DFT results

PBE predicts that tetragonal KCu4Se3 (P4/mmm) has a magnetic moment of 0.00 μB/atom.
r²SCAN+rVV10 predicts that a (0001) slab of rhombohedral lutetium oxyfluoride (R-3m) has a surface energy of 0.15 J/m2.
Golden-rule ionisation rates on PBE orbitals with energies corrected to HSE06 predicts that a 9-µm-thick zinc-blende BN drift layer with a doping concentration of 2×10¹⁵ cm⁻³ has a holes' ionisation threshold of 7.93 eV.
r²SCAN+rVV10 predicts that CaBeF4 (I41/a) has a magnetic moment of 0.00 μB/atom.
r²SCAN+rVV10 gives cubic KAcTe2 (Fm-3m) a volume of 33.9 Å³/atom.
PET-MAD corrected by r²SCAN, by classical dynamics gives rhombohedral Ra5Cl2F8 (R3m) (element: F, temperature: 800, vacancies: 0) a log10 of F's tracer diffusion coefficient (or its upper limit) at 800 K in the perfect crystal, in dynamics under a potential corrected by DFT of -5.49 cm²/s, a log ionic conductivity of F (or its upper limit) at 800 K in the perfect crystal of -0.57 log₁₀ of S/cm and an activation energy of F's diffusion in the perfect crystal, in dynamics under a potential corrected by DFT of 0.30 eV.
r2SCAN predicts that orthorhombic NdNiAl2 (Cmcm) (remark: 4f moments left out) has a magnetic moment of 0.00 μB/atom.
the study of doping limits (r²SCAN+rVV10, against HSE06's band edges) gives orthorhombic SrCaMgAs2 (Cmc21) a n-type doping limit below the conduction-band bottom of -0.34 eV and a p-type doping limit above the valence-band top of -0.18 eV.
HSE06 gives trigonal lithium hexafluorozirconate a calculated band gap of 9.04 eV.
r²SCAN+rVV10 gives cubic ZrPtGe (F-43m) a formation energy of -1.11 eV/atom.
evGW0 from r²SCAN gives NaScO2 (Fd-3m) a least direct gap by evGW0 of 6.89 eV.
r2SCAN predicts that the neutral V_O defect in monoclinic GdMo2SbO9 (C2/c) (O-rich) has a formation energy of 4.13 eV.
rev-vdW-DF2 predicts that rhombohedral Y2PI2 (R-3m) has a volume of 30.2 Å³/atom.
r2SCAN predicts that a (0001) slab of hexagonal Ca2Ir2I (P-6m2) has a work function of 4.07 eV.
PBEsol predicts that Si: the Si(001) surface with 2 B and 4 H added, structure 43ed55 has an energy from the start of 0.05 eV.
r²SCAN+U gives rhombohedral Li2Cr3VO8 (R-3m) a calculated band gap of 0.79 eV.